Computed values

Within Stillinger-Weber (force field), Cd2Zn2S3Te (R3m) (remark: without LO-TO splitting) is found to have a top optical phonon of 439 cm⁻¹.
trigonal Al6AsN5 (P31m, #157) was studied in SG4, where its onset of strong absorption (10 per μm) equals 3.719 eV, its reflectance at 589 nm equals 20.86 %, its refractive index at 589 nm equals 2.682, its extinction coefficient at 589 nm equals 0.000, its refractive index at 193 nm equals 2.778 and its extinction coefficient at 193 nm equals 1.753.
monoclinic Ru2O5 (C2/m, #12) was studied in DFT (LDA), where its computed band gap equals 0.00 eV.
Within hybrid DFT (HSE06), orthorhombic Au2InSn (Pmmn, #59) is found to have a density of states within about 0.2 eV of the Fermi level of 0.287 states/eV per atom.
Within DFT-PBEsol, a Mo substitutional on As (MoAs) in trigonal BaPtAs2O8 (P-3, #147) (1 out of 6) is found to have a computed widest gap near the Fermi level of 1.970 eV and a computed gap between filled and empty levels of 0.000 eV.
Within DFT (r2SCAN), Se substituting for N in HfN (P63/mmc) (1 in 24) is found to have a density of states within about 0.4 eV of the Fermi level of 0.247 states/eV per atom.
Within DFT (LDA), monoclinic HfVSnS6 (Cm, #8) is found to have a largest spin moment on one atom of 0.897 μB.
Ba3FeO4 (R-3c) was studied in mTASK, where its largest spin moment on one atom equals 3.568 μB.
Within DFT (r2SCAN), the trigonal Ru2Co3Ni (11-20) surface (P3m1, #156) (t_film = 6.5 Å) is found to have a net moment of 1.16 μB per atom.
Within hybrid DFT (HSE06), the (110) surface of Fe3Co2Pd (P4/mmm) (3.8 Å film) is found to have a work function of 4.89 eV.
Within DFT (r2SCAN), Bi substituting for As in a sheet of Ni5AsTe2 (1 in 4) (remark: doubtful: the reference from which the result counts may be unsound) is found to have a substitution energy of 0.71 eV.
Neutral antisite Cu on the Ag sublattice (CuAg) in tetragonal MgAgCu2 (I-4m2, #119) (32-atom cell, μ_i = μ_i(pure element)) was studied in DFT-PBEsol, where its defect formation energy equals 0.10 eV.